Computed values

When an O atom (bonded to 1 Ga and 3 Zn; 3.88 Å from the defect) at interstitial H (charge +1; as a hydroxyl; nearest metals Zn at 2.4 Å, In at 2.6 Å, Ga at 2.6 Å, In at 2.8 Å and In at 2.9 Å) in a-InGaZnO4 (cooling rate 270 K/ps) is calculated with DFT (r2SCAN) (remark: not checked against measurements; a learned potential made the glass; without the cell's charged background, about 0.2 eV higher per unit of positive charge; with the core hole its sign may differ), the initial-state oxygen 1s core-electron binding energy minus its mean value in the film without defects is -0.01 eV and the O 1s BE shift (initial state only, same atom, defective minus pristine) is 0.06 eV.